Calculated properties

| Formula | Symmetry | Case | Functional | Calculated bandgap energy [eV] |
|---|---|---|---|---|
| Ta₂NbC₃ | Immm, no. 71 | (010) surface plane, thickness t = 9.0 Å | MS2 | 0.00 |